At the rev-vdW-DF2//r2SCAN+rVV10 level, the reaction 2 PC8H18O3* → P2C16H34O5* + H2O* at a full inhibitor layer of octylphosphonic acid (bound by OctPO3H2 → PC8H18O3* + ½ H2; 5.7 per nm²) on bare Ru(0001) (1.57 nm² cell) (remark: r2SCAN+rVV10 missed its lab check on layers' densities and losses; the reference surface relaxed to a lower form) shows an activation energy of 1.70 eV.